Task: estimate the r²SCAN, for the best-conducting or the mean polarisation result for Ni4 Zn1 Zr1 (#216) (remark: above a zero of ε1 at 0.30 eV that is too damped to count).
Answer: lowest plasmon resonance energy (max-conductivity or avg. polarization) 14.85 eV

Task: estimate the r²SCAN+rVV10, for the best-conducting or the mean polarisation result for Hf4 Mn1 S8 (#216) (wavelength: 555, thickness: 200) (remark: above a zero of ε1 at 1.30 eV that is too damped to count).
Answer: lowest plasmon resonance energy (max-conductivity or avg. polarization) 19.98 eV